1. Sb2SnSe5 (P1), neutral Se-on-Sb antisite (site 1 of 2), 32-atom cell, from the pure elements: HSE06+D3(BJ) (remark: doubtful: it includes the strain energy of another functional's geometry) defect formation energy 1.47 eV
2. ordered In0.875Al0.125As (#160), neutral arsenic vacancy defect (site 4 of 8), 48-atom cell, chemical potentials of the pure elements: HSE06 (remark: doubtful: it includes the strain energy of another functional's geometry) defect formation energy 3.03 eV
3. Cs4Au3Ag (#25), neutral cesium vacancy defect (next to 7 Au), 32-atom cell, chemical potentials of the pure elements: HSE06 (remark: doubtful: it includes the strain energy of another functional's geometry) defect formation energy 1.30 eV
4. Pd5SnTe2, neutral palladium antisite on the tin site in a sheet, 32-atom cell, chemical potentials of the pure elements: r2SCAN (remark: doubtful) defect formation energy 2.12 eV
5. MgHf3Pd4 (P4/mmm), neutral Hf-on-Pd antisite, 32-atom cell, from the pure elements: r2SCAN+rVV10 (remark: doubtful: it includes the strain energy of another functional's geometry) defect formation energy 2.28 eV
6. Hf4VC5 (#139), neutral hafnium vacancy defect (site 2 of 2), 50-atom cell, chemical potentials of the pure elements: MACE-MPA-0 (machine-learned potential) defect formation energy 7.44 eV
7. CdZnIn4O8 (#12), neutral native zinc interstitial, 28-atom cell, chemical potentials of the pure elements: HSE06 (remark: doubtful: it includes the strain energy of another functional's geometry) defect formation energy 2.53 eV
8. SnGe6Se3Te4 (#8), neutral hydrogen interstitial, 56-atom cell, chemical potentials of the pure elements: r2SCAN+SOC (remark: doubtful: it includes the strain energy of another functional's geometry) defect formation energy 1.05 eV